Simulation summary

hybrid DFT (HSE06) run on CoRuNi2Si2 (space group Pmn21) finished: net moment = 0.3 μB per atom
DFT (PBEsol) run on ErOF (space group R-3m) finished: net moment = 1.0 μB per atom